rev-vdW-DF2 run on α-cristobalite SiO2(101) with 4.9 single silanols per nm², band of the bend of CH bonded to two C and Hf (mixed with the C-C stretch of CH bonded to two C and Hf; the 3rd highest in wavenumber of 5 such; 2 modes per cell) at the reacting site before the step O-Hf(C5H5)(NMe2)2* → O-HfH(C5H5)(NMe2)* + MeN=CH2 (earlier: HfCp(NMe2)3 binds at O-H and loses NMe2 as HNMe2), 1.6 nm² cell (remark: not checked against measurements) finished: IIR per cell (E ⊥ surface) = 13 km/mol